compound	symmetry	case	theory	density of states within about 0.4 eV of the Fermi level [states/eV per atom]
Mg3Zn8Ga	Cm	neutral point defect v_Zn (site 5 of 6), 36-site supercell	DFT (PBEsol)	0.293